harmonic transition-state theory on rev-vdW-DF2 predicts that the reaction 2 NH* → NH2* + N* on Hf/N-terminated HfN(100) (remark: this method missed its lab check on barriers; the program warned about an electronic state; a lower minimum lies just before the saddle) has a log10 of the forward reaction rate per site in s⁻¹ at unit coverages and 200 °C of 5.0, a log10 of the forward reaction rate per site in s⁻¹ at unit coverages and 300 °C of 6.1 and a log10 of the forward reaction rate per site in s⁻¹ at unit coverages and 400 °C of 6.9.
harmonic transition-state theory on rev-vdW-DF2 gives the decomposition of adsorbed Si3H8 to adsorbed SiH3SiH2SiH2 and adsorbed H on silicon-terminated tetragonal MoSi2(112) with 16.9 extra silicon atoms preadsorbed per square nanometer (1.24 nm² surface supercell) (remark: this method missed its lab check on clean surfaces' barriers; the surface itself rearranges; the layer rearranges into a lower form than its reference; the layer has a lower arrangement that the search missed; counts from the reactant's rearranged layer) a decadic logarithm of the forward rate coefficient in s⁻¹ at 200 °C of 6.7, a decadic logarithm of the forward rate coefficient in s⁻¹ at 300 °C of 7.6, a decadic logarithm of the forward rate coefficient in s⁻¹ at 400 °C of 8.2 and a log₁₀(k_−1/s⁻¹), reverse step, per site with θ = 1 for each reacting adsorbate, T = 300 °C of -3.0.
harmonic transition-state theory on optB88-vdW//rev-vdW-DF2 predicts that the reaction C2H5* + O* → CH3CH* + OH* on Ru(0001) (remark: the same calculation in rev-vdW-DF2 missed its lab check on barriers) has a log10 of the forward reaction rate per site in s⁻¹ at unit coverages and 200 °C of -0.7, a log10 of the forward reaction rate per site in s⁻¹ at unit coverages and 300 °C of 1.7, a log10 of the forward reaction rate per site in s⁻¹ at unit coverages and 400 °C of 3.5 and a log₁₀(k_−1/s⁻¹), reverse step, per site with θ = 1 for each reacting adsorbate, T = 300 °C of 3.6.
harmonic transition-state theory on optB88-vdW//rev-vdW-DF2 gives the reaction AlCpI2* → AlI2* + (Cp)* on Al-terminated γ-TiAl(110) (remark: the same calculation in rev-vdW-DF2 missed its lab check on barriers; no saddle was found on the path) a decadic logarithm of the forward rate coefficient in s⁻¹ at 200 °C of 7.0, a decadic logarithm of the forward rate coefficient in s⁻¹ at 300 °C of 8.3, a decadic logarithm of the forward rate coefficient in s⁻¹ at 400 °C of 9.2, a log₁₀(k_−1/s⁻¹), reverse step, per site with θ = 1 for each reacting adsorbate, T = 300 °C of 5.8 and a log10 of the reactive uptake coefficient per gas-surface collision at T = 300 °C of 0.0.
harmonic transition-state theory on rev-vdW-DF2 gives the reaction Al(CH3)3* → Al(CH3)2* + CH3* on Al/Ni-terminated NiAl(110) precovered with 7.5 Cl per nm² (0.94 nm² surface supercell) (remark: this method missed its lab check on clean surfaces' barriers) a decadic logarithm of the forward rate coefficient in s⁻¹ at 200 °C of 3.4, a decadic logarithm of the forward rate coefficient in s⁻¹ at 300 °C of 4.6, a decadic logarithm of the forward rate coefficient in s⁻¹ at 400 °C of 5.4 and a log₁₀ of the reaction probability per gas-surface collision at 300 °C, without blocking by the layer of -7.4.
harmonic transition-state theory on rev-vdW-DF2 predicts that the reaction SiH2I2* → SiHI2* + H* on Ru/Si-terminated CsCl-type RuSi(110) (remark: this method missed its lab check on barriers; the barrier may be too low, as DFT didn't follow the whole path; it probably has a faster way to split; the saddle is mainly another motion than the bond's breaking) has a decadic logarithm of the forward rate coefficient in s⁻¹ at 200 °C of 10.0, a decadic logarithm of the forward rate coefficient in s⁻¹ at 300 °C of 10.4, a decadic logarithm of the forward rate coefficient in s⁻¹ at 400 °C of 10.7, a log₁₀(k_−1/s⁻¹), reverse step, per site with θ = 1 for each reacting adsorbate, T = 300 °C of 6.0 and a log10 of the reactive uptake coefficient per gas-surface collision at T = 300 °C of 0.0.
harmonic transition-state theory on RPBE//rev-vdW-DF2 gives the reaction SiOCH3* → CH3O* + Si* on Si-terminated TaSi2(10-12) a decadic logarithm of the forward rate coefficient in s⁻¹ at 200 °C of 1.5, a decadic logarithm of the forward rate coefficient in s⁻¹ at 300 °C of 3.3, a decadic logarithm of the forward rate coefficient in s⁻¹ at 400 °C of 4.6 and a log₁₀(k_−1/s⁻¹), reverse step, per site with θ = 1 for each reacting adsorbate, T = 300 °C of 4.1.
harmonic transition-state theory on rev-vdW-DF2 gives the decomposition of surface-bound RhCl(PF3)2 to surface-bound Rh(PF3)2 and Cl on Rh(111) already carrying 2.5 Cl adatoms per nm² (1.57 nm² surface supercell) (remark: this method missed its lab check on clean surfaces' barriers; it may split as it lands; may be too fast, as any rise to the separated fragments isn't counted) a decadic logarithm of the forward rate coefficient in s⁻¹ at 200 °C of 11.8, a decadic logarithm of the forward rate coefficient in s⁻¹ at 300 °C of 11.9 and a decadic logarithm of the forward rate coefficient in s⁻¹ at 400 °C of 12.1.
harmonic transition-state theory on RPBE//rev-vdW-DF2 gives CHCHO(ads) → CHCO(ads) + H(ads) on the Mo(111) surface a decadic logarithm of the forward rate coefficient in s⁻¹ at 200 °C of 6.1, a decadic logarithm of the forward rate coefficient in s⁻¹ at 300 °C of 7.2, a decadic logarithm of the forward rate coefficient in s⁻¹ at 400 °C of 8.0 and a log₁₀(k_−1/s⁻¹), reverse step, per site with θ = 1 for each reacting adsorbate, T = 300 °C of 4.3.
harmonic transition-state theory on optB88-vdW//rev-vdW-DF2 gives the reaction MoBr* + H* → Mo* + HBr* on Mo/N-terminated β-Mo2N(001) (remark: the same calculation in rev-vdW-DF2 missed its lab check on barriers; the program warned about an electronic state; probably too high; no saddle, and the path may rise further) a log10 of the forward reaction rate per site in s⁻¹ at unit coverages and 200 °C of -13.1, a log10 of the forward reaction rate per site in s⁻¹ at unit coverages and 300 °C of -8.3, a log10 of the forward reaction rate per site in s⁻¹ at unit coverages and 400 °C of -4.9 and a log₁₀(k_−1/s⁻¹), reverse step, per site with θ = 1 for each reacting adsorbate, T = 300 °C of 11.8.
harmonic transition-state theory on optB88-vdW//rev-vdW-DF2 predicts that SiHBr* decomposition to SiBr* + H* on the Si termination of C49-TiSi2(021) in the a < c < b cell setting (remark: the same calculation in rev-vdW-DF2 missed its lab check on barriers) has a decadic logarithm of the forward rate coefficient in s⁻¹ at 200 °C of 10.0, a decadic logarithm of the forward rate coefficient in s⁻¹ at 300 °C of 10.5, a decadic logarithm of the forward rate coefficient in s⁻¹ at 400 °C of 10.9 and a log₁₀(k_−1/s⁻¹), reverse step, per site with θ = 1 for each reacting adsorbate, T = 300 °C of 6.9.
harmonic transition-state theory on optB88-vdW//rev-vdW-DF2 gives the reaction CH3CHC(O)CCHCHC* + O* → CH3CC(O)CCHCHC* + OH* on Ir(111) (remark: the same calculation in rev-vdW-DF2 missed its lab check on barriers) a log10 of the forward reaction rate per site in s⁻¹ at unit coverages and 200 °C of 0.2, a log10 of the forward reaction rate per site in s⁻¹ at unit coverages and 300 °C of 2.5, a log10 of the forward reaction rate per site in s⁻¹ at unit coverages and 400 °C of 4.1 and a log₁₀(k_−1/s⁻¹), reverse step, per site with θ = 1 for each reacting adsorbate, T = 300 °C of 4.7.
harmonic transition-state theory on RPBE//rev-vdW-DF2 gives cleavage of chlorine from surface-bound SiCl2N(CH3)2, with SiClN(CH3)2 and Cl both staying adsorbed, on NbSi2(10-12) terminated by silicon a decadic logarithm of the forward rate coefficient in s⁻¹ at 200 °C of 6.4, a decadic logarithm of the forward rate coefficient in s⁻¹ at 300 °C of 7.5, a decadic logarithm of the forward rate coefficient in s⁻¹ at 400 °C of 8.3 and a log₁₀(k_−1/s⁻¹), reverse step, per site with θ = 1 for each reacting adsorbate, T = 300 °C of 6.0.
harmonic transition-state theory on RPBE//rev-vdW-DF2 predicts that the reaction cyclo[C(CCH3)CCHCHCH]* → cyclo[CCCHCHCH]* + CH3C* on Si-terminated CoSi2(111) has a decadic logarithm of the forward rate coefficient in s⁻¹ at 200 °C of 0.8, a decadic logarithm of the forward rate coefficient in s⁻¹ at 300 °C of 3.0, a decadic logarithm of the forward rate coefficient in s⁻¹ at 400 °C of 4.6 and a log₁₀(k_−1/s⁻¹), reverse step, per site with θ = 1 for each reacting adsorbate, T = 300 °C of 8.4.
harmonic transition-state theory on rev-vdW-DF2 predicts that the reaction AlH(Cp)* → AlH* + (Cp)* on Al-terminated Al3Ta(110) (remark: this method missed its lab check on barriers; the saddle has no imaginary mode on a rigid slab) has a decadic logarithm of the forward rate coefficient in s⁻¹ at 200 °C of 5.2, a decadic logarithm of the forward rate coefficient in s⁻¹ at 300 °C of 6.6, a decadic logarithm of the forward rate coefficient in s⁻¹ at 400 °C of 7.5 and a log₁₀(k_−1/s⁻¹), reverse step, per site with θ = 1 for each reacting adsorbate, T = 300 °C of 11.0.
harmonic transition-state theory on RPBE//rev-vdW-DF2 predicts that the reaction cyclo[CH(SiCl)CHCHCHCH]* → (Cp)* + SiCl* on Si-terminated NiSi2(111) has a decadic logarithm of the forward rate coefficient in s⁻¹ at 200 °C of 8.1, a decadic logarithm of the forward rate coefficient in s⁻¹ at 300 °C of 9.2, a decadic logarithm of the forward rate coefficient in s⁻¹ at 400 °C of 10.0 and a log₁₀(k_−1/s⁻¹), reverse step, per site with θ = 1 for each reacting adsorbate, T = 300 °C of 8.2.
harmonic transition-state theory on r²SCAN+rVV10//rev-vdW-DF2 gives the reaction N2* → 2 N* on Co/Si-terminated CoSi(100) precovered with 15.4 Si per nm² (1.17 nm² surface supercell) (remark: the same calculation in rev-vdW-DF2 missed its lab check on clean surfaces' barriers; the surface itself rearranges; the slab's lower magnetic state isn't used) a decadic logarithm of the forward rate coefficient in s⁻¹ at 200 °C of 1.3, a decadic logarithm of the forward rate coefficient in s⁻¹ at 300 °C of 2.6, a decadic logarithm of the forward rate coefficient in s⁻¹ at 400 °C of 3.5, a log₁₀(k_−1/s⁻¹), reverse step, per site with θ = 1 for each reacting adsorbate, T = 300 °C of -20.6 and a log10 of the reactive uptake coefficient per gas-surface collision at T = 300 °C of -9.4.
harmonic transition-state theory on optB88-vdW//rev-vdW-DF2 predicts that AlH(CH3)2I(ads) → AlH(CH3)2(ads) + I(ads) on Al-terminated θ-phase CuAl2(001) (remark: the same calculation in rev-vdW-DF2 missed its lab check on barriers) has a decadic logarithm of the forward rate coefficient in s⁻¹ at 200 °C of 11.7, a decadic logarithm of the forward rate coefficient in s⁻¹ at 300 °C of 11.7, a decadic logarithm of the forward rate coefficient in s⁻¹ at 400 °C of 11.8 and a log₁₀(k_−1/s⁻¹), reverse step, per site with θ = 1 for each reacting adsorbate, T = 300 °C of 11.8.
harmonic transition-state theory on optB88-vdW//rev-vdW-DF2 gives the surface reaction CuO(Me-amd)(ads) → CuO(ads) + Me-amd(ads) on Cu(111) (Me-amd: N,N'-dimethylacetamidinate) (remark: the same calculation in rev-vdW-DF2 missed its lab check on barriers) a decadic logarithm of the forward rate coefficient in s⁻¹ at 200 °C of 4.5, a decadic logarithm of the forward rate coefficient in s⁻¹ at 300 °C of 5.9, a decadic logarithm of the forward rate coefficient in s⁻¹ at 400 °C of 7.0 and a log₁₀(k_−1/s⁻¹), reverse step, per site with θ = 1 for each reacting adsorbate, T = 300 °C of 11.7.
harmonic transition-state theory on RPBE//rev-vdW-DF2 gives the reaction Sc(Cp)* → Sc(cyclo[CCHCHCHCH])* + H* on Al/Sc-terminated Al3Sc(111) a decadic logarithm of the forward rate coefficient in s⁻¹ at 200 °C of -0.2, a decadic logarithm of the forward rate coefficient in s⁻¹ at 300 °C of 2.0, a decadic logarithm of the forward rate coefficient in s⁻¹ at 400 °C of 3.6 and a log₁₀(k_−1/s⁻¹), reverse step, per site with θ = 1 for each reacting adsorbate, T = 300 °C of 6.2.
harmonic transition-state theory on optB88-vdW//rev-vdW-DF2 gives the reaction SiCl2F* → SiCl2* + F* on Si-terminated tetragonal WSi2(112) (remark: the same calculation in rev-vdW-DF2 missed its lab check on barriers) a decadic logarithm of the forward rate coefficient in s⁻¹ at 200 °C of 3.1, a decadic logarithm of the forward rate coefficient in s⁻¹ at 300 °C of 4.7, a decadic logarithm of the forward rate coefficient in s⁻¹ at 400 °C of 5.8 and a log₁₀(k_−1/s⁻¹), reverse step, per site with θ = 1 for each reacting adsorbate, T = 300 °C of 3.0.
harmonic transition-state theory on optB88-vdW//rev-vdW-DF2 predicts that the decomposition of adsorbed Al(acac)I2 to adsorbed Al(acac)I plus one I adatom on the Al/Rh termination of RhAl(110) (acac: acetylacetonate) (remark: the same calculation in rev-vdW-DF2 missed its lab check on barriers; an adsorbate has partly split; the barrier may be too low, as DFT didn't follow the whole path) has a decadic logarithm of the forward rate coefficient in s⁻¹ at 200 °C of 11.3, a decadic logarithm of the forward rate coefficient in s⁻¹ at 300 °C of 11.5 and a decadic logarithm of the forward rate coefficient in s⁻¹ at 400 °C of 11.6.
harmonic transition-state theory on r²SCAN+rVV10//rev-vdW-DF2 predicts that the reaction W(CH3)* → W(CH2)* + H* on W(110) (remark: the same calculation in rev-vdW-DF2 missed its lab check on barriers) has a decadic logarithm of the forward rate coefficient in s⁻¹ at 200 °C of 7.7, a decadic logarithm of the forward rate coefficient in s⁻¹ at 300 °C of 8.4, a decadic logarithm of the forward rate coefficient in s⁻¹ at 400 °C of 8.8 and a log₁₀(k_−1/s⁻¹), reverse step, per site with θ = 1 for each reacting adsorbate, T = 300 °C of 4.1.
harmonic transition-state theory on r²SCAN+rVV10//rev-vdW-DF2 predicts that the reaction Ta(N(CH3)2)2* + H* → Ta(N(CH3)2)* + HN(CH3)2* on N-terminated ε-TaN(10-11) (remark: the same calculation in rev-vdW-DF2 missed its lab check on barriers; the saddle is only one stage's, and another may be higher; DFT didn't follow the whole path) has a log10 of the forward reaction rate per site in s⁻¹ at unit coverages and 200 °C of -10.9, a log10 of the forward reaction rate per site in s⁻¹ at unit coverages and 300 °C of -6.8, a log10 of the forward reaction rate per site in s⁻¹ at unit coverages and 400 °C of -3.9 and a log₁₀(k_−1/s⁻¹), reverse step, per site with θ = 1 for each reacting adsorbate, T = 300 °C of 3.2.
harmonic transition-state theory on RPBE//rev-vdW-DF2 predicts that the reaction TiNF* + H* → TiN* + HF* on N/Ti-terminated TiN(100) (remark: freeing the products takes more than this barrier; a reactant or product has no intact minimum) has a log10 of the forward reaction rate per site in s⁻¹ at unit coverages and 200 °C of -7.1, a log10 of the forward reaction rate per site in s⁻¹ at unit coverages and 300 °C of -3.6 and a log10 of the forward reaction rate per site in s⁻¹ at unit coverages and 400 °C of -1.1.